- hexagonal Al5InSr3Ba2 (No. 187): r²SCAN Al–Al nearest-neighbor distance 2.71 Å, nearest-neighbour Sr–Al distance 3.43 Å, nearest-neighbour Sr–In distance 3.43 Å, nearest-neighbour Ba–Al distance 3.67 Å
- LaTcO4Cl (C2/m): r²SCAN nearest-neighbour Tc–O distance 1.72 Å, nearest-neighbour La–O distance 2.44 Å, nearest-neighbour La–Cl distance 2.86 Å
- tetragonal CuZr4Hf (No. 123): r²SCAN nearest-neighbour Zr–Cu distance 2.84 Å, nearest-neighbour Hf–Zr distance 3.18 Å
- monoclinic Sn2PtPdTi2 (No. 6): r²SCAN nearest-neighbour Pd–Sn distance 2.66 Å, nearest-neighbour Ti–Pt distance 2.66 Å, nearest-neighbour Pt–Sn distance 2.67 Å, nearest-neighbour Ti–Pd distance 2.67 Å
- tetragonal SnPbCa2Te4 (No. 123): r²SCAN+rVV10 nearest-neighbour Sn–Te distance 3.16 Å, nearest-neighbour Ca–Te distance 3.19 Å, nearest-neighbour Pb–Te distance 3.19 Å
- Cs2AgNpI6 (P-3m1): r²SCAN+rVV10 nearest-neighbour Ag–I distance 3.05 Å, nearest-neighbour Np–I distance 3.09 Å, nearest-neighbour Cs–I distance 4.19 Å
- Co6Ge2C (P4/mmm): r²SCAN nearest-neighbour Co–C distance 1.85 Å, Co–Co nearest-neighbor distance 2.53 Å, nearest-neighbour Co–Ge distance 2.55 Å
- monoclinic Sr4AsI5 (No. 12): r²SCAN+rVV10 nearest-neighbour Sr–As distance 3.07 Å, nearest-neighbour Sr–I distance 3.25 Å
- hexagonal SnNb4C2Sb (No. 187): r²SCAN nearest-neighbour Nb–C distance 2.21 Å, nearest-neighbour Nb–Sb distance 2.91 Å, nearest-neighbour Nb–Sn distance 2.98 Å
- trigonal FePbTlF6 (No. 143): r²SCAN+U nearest-neighbour Fe–F distance 1.93 Å, nearest-neighbour Pb–F distance 2.41 Å, nearest-neighbour Tl–F distance 2.73 Å
- K2Ti2Sn2O7 (P-3m1): r²SCAN nearest-neighbour Ti–O distance 1.81 Å, nearest-neighbour Sn–O distance 2.08 Å, nearest-neighbour K–O distance 2.85 Å
- HfZrB3 (Cmcm): r²SCAN B–B nearest-neighbor distance 1.84 Å, nearest-neighbour Hf–B distance 2.51 Å, nearest-neighbour Zr–B distance 2.54 Å
- orthorhombic CoNbZr (No. 74): r²SCAN nearest-neighbour Nb–Co distance 2.59 Å, nearest-neighbour Zr–Co distance 2.89 Å
- tetragonal SnAlRu2 (No. 123): r²SCAN nearest-neighbour Ru–Al distance 2.64 Å, nearest-neighbour Ru–Sn distance 2.72 Å
- orthorhombic FeNiMg14O16 (No. 47): r²SCAN+U nearest-neighbour Mg–O distance 2.06 Å, nearest-neighbour Ni–O distance 2.07 Å, nearest-neighbour Fe–O distance 2.10 Å
- AgZn2F6 (C2/m): r²SCAN nearest-neighbour Zn–F distance 1.99 Å, nearest-neighbour Ag–F distance 2.09 Å
- monoclinic AuBa6P2N (No. 14): r²SCAN+rVV10 nearest-neighbour Ba–N distance 2.66 Å, nearest-neighbour Ba–P distance 3.20 Å, nearest-neighbour Ba–Au distance 3.21 Å
- monoclinic Gd5O10Se2Br3 (No. 12): r²SCAN nearest-neighbour Se–O distance 1.67 Å, nearest-neighbour Gd–O distance 2.24 Å, nearest-neighbour Gd–Br distance 3.02 Å
- orthorhombic Ga6Fe6Zr (No. 71): r²SCAN Fe–Fe nearest-neighbor distance 2.48 Å, nearest-neighbour Fe–Ga distance 2.53 Å, nearest-neighbour Zr–Ga distance 2.80 Å
- tetragonal MnTi2B2 (No. 127): r²SCAN B–B nearest-neighbor distance 1.78 Å, nearest-neighbour Ti–B distance 2.30 Å, nearest-neighbour Mn–B distance 2.33 Å
- trigonal CaTlNaBr6 (No. 163): r²SCAN+rVV10 nearest-neighbour Tl–Br distance 2.77 Å, nearest-neighbour Ca–Br distance 2.88 Å, nearest-neighbour Na–Br distance 2.96 Å
- tetragonal CrRh2Ge (No. 139): r²SCAN nearest-neighbour Rh–Cr distance 2.64 Å, nearest-neighbour Rh–Ge distance 2.64 Å
- orthorhombic Ir3Ru5 (No. 25): r²SCAN Ru–Ru nearest-neighbor distance 2.64 Å, nearest-neighbour Ru–Ir distance 2.66 Å, Ir–Ir nearest-neighbor distance 2.67 Å
- tetragonal PbSr4O5 (No. 79): r²SCAN nearest-neighbour Pb–O distance 2.21 Å, nearest-neighbour Sr–O distance 2.52 Å